{"compound": "CdAlGaSe4", "space_group": "I-4", "method": "GGA-PBEsol", "hole effective mass (harmonic mean over directions) [m_e]": 0.312, "Voigt–Reuss–Hill shear modulus [GPa]": 20.40, "E_Hill [GPa]": 51.67, "single-crystal elastic constant C11 [GPa]": 54.67, "single-crystal elastic constant C12 [GPa]": 24.02, "single-crystal elastic constant C13 [GPa]": 30.74}
{"compound": "Sc4InN5", "space_group": "#87", "method": "PET-OMAD-S (machine-learned potential)", "remark": "without LO-TO splitting", "highest phonon wavenumber at q = 0 (without LO–TO splitting) [1/cm]": 551}